Within HSE06, Ca₂TaWO₆ (calcium tantalum tungsten oxide) (space group P2₁/c) is found to have a computed band-gap energy of 1.92 eV.
Na₂PuAgSb₂ (sodium plutonium silver antimonide) (space group Pmc2₁) was studied in HSE06, where its computed band-gap energy equals 0.00 eV.